Simulation summary

With r²SCAN, we obtain for half-Heusler ScAuSn a mass per unit volume of 8.87 g cm⁻³, a signed distance to the hull of all other phases (positive above) of -167 meV per atom and an energy of cohesion of 4.42 eV atom⁻¹.
With r²SCAN, we obtain for Sr3Cd2Sb4 in C2/m a mass per unit volume of 5.62 g cm⁻³, a signed distance to the hull of all other phases (positive above) of 6 meV per atom, an energy of cohesion of 2.86 eV atom⁻¹ and a density of states at the Fermi level of 0.13 per eV per atom.
Calculations on CrCl₂F in C2/m, No. 12 with r²SCAN+rVV10 yield a mass per unit volume of 2.93 g cm⁻³, a signed distance to the hull of all other phases (positive above) of 62 meV per atom and an energy of cohesion of 3.86 eV atom⁻¹.
Calculations on K₄SeI₂ in Cmce, No. 64 with r²SCAN+rVV10 yield a mass per unit volume of 2.54 g cm⁻³ and an energy of cohesion of 2.75 eV atom⁻¹.
Calculations on Zn₄BeS₅ (zinc beryllium sulfide) in I4̄, No. 82 with r²SCAN+rVV10 yield a mass per unit volume of 3.93 g cm⁻³, a signed distance to the hull of all other phases (positive above) of 8 meV per atom and an energy of cohesion of 3.62 eV atom⁻¹.
Calculations on intermetallic HfZnAl in Imma, No. 74 with r²SCAN yield a mass per unit volume of 9.09 g cm⁻³, a signed distance to the hull of all other phases (positive above) of -7 meV per atom, an energy of cohesion of 4.27 eV atom⁻¹ and a density of states at the Fermi level of 0.51 per eV per atom.
With r²SCAN+rVV10, we obtain for RbInTe2 in I4/mcm a mass per unit volume of 5.27 g cm⁻³, a signed distance to the hull of all other phases (positive above) of -83 meV per atom and an energy of cohesion of 3.02 eV atom⁻¹.
Calculations on Cu(C₄H₄N₂)(NO₃)₂·2H₂O in C2/c, No. 15 with r²SCAN+rVV10 yield a mass per unit volume of 2.20 g cm⁻³, a signed distance to the hull of all other phases (positive above) of 460 meV per atom and an energy of cohesion of 4.26 eV atom⁻¹.